Simulation summary

## near-interface O vacancy in SiO2/4H-SiC(1-100), 2.0 Å from interface 1 in a-SiO2, coordinated by 2 Si
TASK results
remark: one site in one model; a nearby site is lower; a lower state of another sort isn't counted; the carrier is trapped on other atoms nearby; the same calculation in HSE06 missed its lab check
(0/-1) charge transition level above the VBM of 4H-SiC: 2.86 eV

## amorphous In-Ga oxide (In:Ga = 1:2), O atom (of a hydroxyl; neighbours Ga at 1.89 Å (which has 5 O), In at 2.22 Å (6 O); H at 0.995 Å; 0.99 Å from the defect) at interstitial H (charge +1; as a hydroxyl; nearest metals Ga at 2.4 Å, Ga at 2.5 Å, In at 2.6 Å, In at 2.9 Å and In at 3.1 Å)
r2SCAN with a full core hole results
remark: such values missed their lab check; a learned potential made the glass
shift in the O K-edge absorption threshold with respect to the same atom without the defect: 1.05 eV
change in oxygen K-edge X-ray absorption centroid energy from that of the same atom without the defect: 1.22 eV

## rutile germanium dioxide, Cr_Ge defect, total magnetization (μB): 1 for q = +1, 2 for q = 0
HSE results
remark: such barriers missed their lab check, and real ones can be far lower
ΔE_b for electron capture, q = +1 (classical, from potential energy curves along the configuration coordinate): 2.25 eV
ΔE_b for hole capture, q = 0 (classical, from potential energy curves along the configuration coordinate): 0.10 eV
Marcus activation energy for hole capture by the defect in charge state 0: 0.10 eV

## Cu on a Ni site at the Σ5 (310)[001] symmetric tilt grain boundary of CaF2-type NiSi2, 0.92 nm² per solute atom
RPBE results
remark: not checked against measurements; the fracture surfaces are metastable; the cut leaves faces that lie above the crystal's plain ones
Rice-Wang change in cleavage work per impurity atom (negative when embrittling), impurity left in place on cleavage: 0.13 eV

## cubic NiAl (nickel monoaluminide) (Pm-3m), fluorine atoms randomly occupying nickel lattice sites, Ni-site fraction 12%, overall site fraction 6.1/100
GGA-PBEsol results
remark: many defects may have changed form on relaxing
typical d_NN(F–F): 3.64 Å
typical nearest-neighbor distance from F to Ni: 2.60 Å
typical nearest-neighbor distance from F to Al: 1.94 Å
typical d_NN(Ni–Ni): 2.77 Å
typical nearest-neighbor distance from Ni to Al: 2.43 Å
typical d_NN(Al–Al): 2.82 Å

## 4H-silicon carbide (P63mc), Ga_Si–C_Si, 4H polytype, charge 0, Cs symmetry, local vibrational mode: the highest of 3, mostly of atoms other than the defect's C, in a phonon gap
RPBE at r2SCAN's lattice results
remark: its lab check passed, but had no case like this
vibrational frequency in the harmonic approximation: 713 cm^-1

## clean (001)-oriented monoclinic HfO2 surface, B atom (in BF2; bonded to 2 F, and to 2 O of the surface) of reacted BF3 (split into BF2 (on Hf and O) and F (on Hf)), adsorption density 0.95 nm⁻²
r2SCAN on r2SCAN+rVV10 geometries results
remark: the surface is metastable, as it has a lower form; other products may be lower
Bader effective charge of boron in the ground state: 2.43 e
atoms-in-molecules (AIM) charge on B with the core vacancy present and its charge counted: 2.17 e
screening electrons gained by the adsorbate with the core hole (Bader count, which overstates charge transfer): 0.82

## first transition state in the aqueous oxidation of the Si-H bond of SiH(SiH3)2-H (a cluster model of silicon) by HO2⁻, no further explicit waters, etchant at 1 mol/L, multistep oxidation; at this point: Si-O forms
B3LYP-D4/C-PCM results
Si–H_LG distance (LG: leaving group): 1.487 Å
imaginary frequency magnitude: 42 cm^-1
internuclear distance of the nascent Si–O bond: 2.520 Å
entering group–reaction centre–leaving group angle: 71 °

## amorphous In-Ga oxide (In:Ga = 2:1), O atom (neighbours Ga at 1.97 Å (which has 4 O), In at 2.17 Å (5 O), In at 2.22 Å (6 O), In at 2.24 Å (5 O); 2.65 Å from the defect) at an O vacancy (charge 0; the missing O was bonded to 4 In; nearest metals In at 1.8 Å, In at 1.9 Å, In at 2.4 Å, In at 2.5 Å and Ga at 3.5 Å), 1 eV broadening, energy scale calibrated to ZnO's measured peak
r2SCAN with half a core hole results
remark: not checked against measurements; a learned potential made the glass
O K-edge σ_abs at peak 1 of 3: 1.45 Mb
O K-edge XANES peak height (absolute cross section, 2nd of 3 peaks): 0.84 Mb
O K-edge NEXAFS cross section at the 3rd of 3 maxima: 0.44 Mb

## C on O's site with added H near the interface of amorphous HfO2 on amorphous InGaZn4O7, 3.7 Å into the amorphous InGaZn4O7 from interface 1
TASK results
remark: one site in one model; shallow levels aren't counted; the passivant doesn't stay bonded at the defect; includes a wider rearrangement of the stack
thermodynamically stable charge state for all Fermi levels in the gap of amorphous InGaZn4O7: 5 e

## interfacial diffusion of N at the Cu(111)/Ti(0001) coincidence interface, commensurate 4:3 supercell, rotated 30°, with Ti strained -0.6%/-0.6%
r²SCAN results
remark: this method missed its lab check; an idealized interface; the defect probably lies lower away from the interface
E_m of interstitial N along [-101]: 0.20 eV
E_m of interstitial N along [1-21]: 0.20 eV

## TiO2(101) (anatase, clean surface), C atom (bonded to H, O and 2 C) of intact adsorbed AlMe2(OiPr), adsorption density 0.86 nm⁻²
HSE06 ΔSCF on r2SCAN+rVV10 geometries results
remark: not checked against measurements
carbon 1s core-electron binding energy shift (ΔCEBE) relative to C bonded to H, O and 2 C in gaseous (CH3)2AlOCH(CH3)2: -0.31 eV

## zinc-blende InP (F-43m), In on P's site, net spin 3 μB at charge +1 and 2 μB at charge 0
DD-r2SCAN results
remark: such values missed their lab check
photoluminescence linewidth at 0 K for recombination of a conduction-band electron with the defect in charge state +1: 0.16 eV
PL band width W(0 K) for hole capture by the 0 state: 0.15 eV

## C_O point defect close to the interface of amorphous HfO2 on amorphous InGaZnO4, a-InGaZnO4 side of interface 2, d = 1.0 Å
HSE results
remark: one site in one model; one charge is only metastable; the glass itself may hold the carrier; this method missed its lab check
thermodynamic charge-state transition energy (+4/-2) measured from the valence band top of amorphous InGaZnO4: 3.32 eV
thermodynamic charge-state transition energy (0/-1) measured from the valence band top of amorphous InGaZnO4: 3.43 eV
thermodynamic charge-state transition energy (-1/-2) measured from the valence band top of amorphous InGaZnO4: 3.11 eV

## adsorbed aluminum atom on freestanding single-layer arsenene (β phase)
rev-vdW-DF2 results
remark: such values missed their lab check
(+/0) level relative to the valence band maximum: 0.60 eV
(+/0) level's depth below the conduction band minimum: 0.96 eV
(+1/0) charge transition level relative to the vacuum level: -4.89 eV
(0/-) level relative to the valence band maximum: 1.37 eV
(0/-) level's depth below the conduction band minimum: 0.19 eV
(0/-1) charge transition level relative to the vacuum level: -4.12 eV

## aqueous cleavage of the Ge-O bond of Ge(GeH3)2(OH)-OGeH3 (a cluster model of germanium's native oxide) by HF with H3O⁺, with 3 extra waters treated explicitly, 1 mol L⁻¹ preassembled etchant, direct pathway involving no adduct
r2SCAN-D4/SMD//B3LYP-D4 results
remark: this method missed its lab check; a lower path may exist
ΔG‡(25 °C, largest rise from reactants or any earlier minimum, incl. off-path): 23.2 kJ/mol
log10(k_Eyring/s⁻¹) per bond at 25 °C with 1 mol/L pre-associated etchant: 8.7

## cubic CaF2 (calcium fluoride) (Fm-3m), Y_Ca defect, spin magnetic moments of 1 and 0 μB in charge states 0 and -1, respectively, metastable in charge state -1
HISS results
remark: one charge is never the lowest (negative U); one charge would lose its carrier to a band; such barriers missed their lab check, and real ones can be far lower
ΔE_b for electron capture, q = 0 (classical, from potential energy curves along the configuration coordinate): 0.37 eV

## a-InGaO (In:Ga = 1:5), Ga atom (bonded to 4 O; 2.65 Å from the defect) at interstitial H (charge -1; as a hydroxyl; nearest metals Ga at 2.3 Å, Ga at 2.7 Å, Ga at 2.7 Å, Ga at 2.7 Å and In at 2.8 Å)
r²SCAN results
remark: not checked against measurements; a learned potential made the glass; metals trap two of the electrons, and in HSE06 such forms are almost never as stable as charge +1; includes a lasting rearrangement of the glass; without the cell's charged background, about 0.2 eV higher per unit of positive charge; with the core hole its sign may differ
initial-state chemical shift of the Ga 1s binding energy from its mean in the defect-free film: -0.04 eV
defect-induced initial-state shift in the Ga 1s binding energy of the same atom: 0.07 eV

## amorphous ZrO2 on amorphous Al2O3, Zr atom (bonded to 7 O at 2.06 to 2.28 Å; 3.3 Å from the defect's centre; 4.9 Å into the amorphous ZrO2 from the other interface) at interstitial H (charge +1; 5.1 Å into the amorphous ZrO2 from the interface) in a stack
r2SCAN ΔSCF on HSE06 geometries results
remark: atoms' shifts narrowly missed their lab check; one small model of the interface; includes a wider rearrangement of the stack
Zr 3d CLS vs. mean BE inside defect-free a-ZrO2: -0.10 eV

## AlN (P63mc), ordered alloy with C on 1 of 8 N sites, wurtzite structure, neutral Al8N7C cell of symmetry Cm, in tension along [0001], other stresses relaxed
r²SCAN results
remark: not checked against measurements; the structure may change to another form before the highest stress; the cell distorts with no load, and only one orientation of that was followed; earlier instabilities weren't tested
nominal tensile strain at the stress maximum: 15.9 %
relative change in ideal tensile strength (ITS) compared with the undoped material: -5.8 %

## a-InGaZnO4 (cooling rate 270 K/ps), O atom (of a hydroxyl; neighbours In at 2.15 Å (which has 5 O), Zn at 2.30 Å (5 O), In at 2.42 Å (5 O); H at 0.974 Å; 0.97 Å from the defect) at interstitial H (charge +1; as a hydroxyl; nearest metals Zn at 2.6 Å, In at 2.6 Å, In at 2.7 Å, Zn at 2.9 Å and Ga at 3.2 Å)
r²SCAN results
remark: such values missed their lab check; a learned potential made the glass; includes a lasting rearrangement of the glass; the sign means little, as η is near 1
¹⁷O quadrupolar coupling constant C_Q: -5.62 MHz
EFG asymmetry parameter η: 0.98

## single Co adatom at a type-A step edge (square microfacet) of Au(111)
r2SCAN+rVV10 results
remark: this method missed its lab check on barriers
E_d on the upper terrace (hop mechanism): 0.098 eV
E_d for hopping along the lower side of the step edge: 0.615 eV
step-descent barrier by hopping, from the upper step edge: 0.439 eV
additional step-edge barrier for hopping down, taken as descent saddle energy minus terrace saddle energy: 0.286 eV
step-descent barrier by exchange, from the upper step edge: 0.080 eV
Ehrlich–Schwöbel barrier via atomic exchange (saddle-point energy at the step minus that on the terrace): -0.073 eV

## Pt(111)/m-HfO2(010)/Pt(111) MIM stack, O atom (bonded to 3 Hf at 1.99 to 2.16 Å; 2.7 Å from the defect's centre; 4.4 Å into the monoclinic HfO2(010) from the electrode's outer plane) at H on O's site (1.7 Å into the monoclinic HfO2(010) from the electrode's outer plane) in a stack
LAK ΔSCF on r2SCAN geometries results
remark: atoms' shifts narrowly missed their lab check; one small model of the interface; the shift's zero is unsure by a few tenths of an eV
O 1s CLS vs. the average BE 3–5.5 Å from the metal in defect-free m-HfO2(010): 0.00 eV

## Si(100)-(2×1), with one F on each dimer atom, surface F atom (bonded to Si, and to Al of the adsorbate; level with the adsorbate-free surface's top heavy atom) beside intact adsorbed AlEt3, coverage 0.85 per nm²
r2SCAN+rVV10 results
remark: at best metastable, as a reacted form is lower
F-Si bond distance: 1.65 Å
F–Al bond length to the adsorbate: 2.12 Å